Simulation summary

| Compound | Space group | Case | Functional | E_vac − EF [eV] |
|---|---|---|---|---|
| ScCo6Ge4 | P-6m2 | (0001) surface, ending in Co3Ge3 over ScCo3Ge | DFT-r2SCAN | 4.72 |